Simulation summary

compound & space group & system & theory & formation energy with Fermi level in mid gap [eV] \\
\hline
Hg2As3Br & C2/c & Se on Br's site, in the growth that favours it most & r²SCAN+rVV10 with HSE06 band edges & 0.72 \\